DFT results

the reaction HCl* → Cl* + H* on Mo(110) precovered with 8.9 Cl per nm² (1.12 nm² cell) was studied in harmonic transition-state theory on r2SCAN+rVV10//rev-vdW-DF2 (remark: the same calculation in rev-vdW-DF2 missed its lab check on clean surfaces' barriers; the barrier may be too high, as the path starts above the reactants' lowest state; the layer rearranges into a higher form than its reference, and a lower one may exist), where its lg(k_fwd/s⁻¹) at 200 °C equals 5.6, its lg(k_fwd/s⁻¹) at 300 °C equals 6.7, its lg(k_fwd/s⁻¹) at 400 °C equals 7.4 and its log10 γ (reaction probability per gas-phase collision with the surface, no blocking by the layer, 300 °C) equals -5.5.
the reaction CCHCHC* → CHCHC* + C* on Ru(0001) was studied in harmonic transition-state theory on RPBE//rev-vdW-DF2, where its lg(k_fwd/s⁻¹) at 200 °C equals -1.0, its lg(k_fwd/s⁻¹) at 300 °C equals 1.5, its lg(k_fwd/s⁻¹) at 400 °C equals 3.2 and its base-10 logarithm of the per-site reverse rate constant in s⁻¹ at 300 °C and unit coverages equals 4.0.
the reaction Ir(cod)(Cp)* + H* → Ir(cod)* + CpH* on Ir(211) (cod: 1,5-cyclooctadiene) was studied in harmonic transition-state theory on RPBE//rev-vdW-DF2 (remark: the path may rise further; only an estimate, as no saddle converged), where its log10 of the forward rate constant in site⁻¹ s⁻¹ at 200 °C and unit coverages equals 11.0, its log10 of the forward rate constant in site⁻¹ s⁻¹ at 300 °C and unit coverages equals 11.3, its log10 of the forward rate constant in site⁻¹ s⁻¹ at 400 °C and unit coverages equals 11.5 and its base-10 logarithm of the per-site reverse rate constant in s⁻¹ at 300 °C and unit coverages equals -15.8.
the H-transfer step from adsorbed CH3C(O)CHC(CH2)O to the Rh(211) surface, CH3C(O)CHC(CH2)O* → CH2C(O)CHC(CH2)O* + H* was studied in harmonic transition-state theory on optB88-vdW//rev-vdW-DF2 (remark: the same calculation in rev-vdW-DF2 missed its lab check on barriers), where its lg(k_fwd/s⁻¹) at 200 °C equals 7.7, its lg(k_fwd/s⁻¹) at 300 °C equals 8.5, its lg(k_fwd/s⁻¹) at 400 °C equals 9.2 and its base-10 logarithm of the per-site reverse rate constant in s⁻¹ at 300 °C and unit coverages equals 6.3.